DFT results

Within DFT-PBEsol, YZr3N4 (Pm-3m) is found to have a lattice parameter along the a axis of 4.617 angstrom, a density ρ of 7.062 g/cm³ and an average nearest-neighbour interatomic distance of 2.309 angstrom.
Within DFT (LDA), orthorhombic RuV$_3$ (Immm, #71) (lattice parameters set to Nb$_3$Ru values) is found to have a density of electronic states g(E) within roughly 0.2 eV on either side of the Fermi level of 0.926 states/eV per atom and an avg. Fermi velocity v$_F$ of 3.118 10⁵ m/s.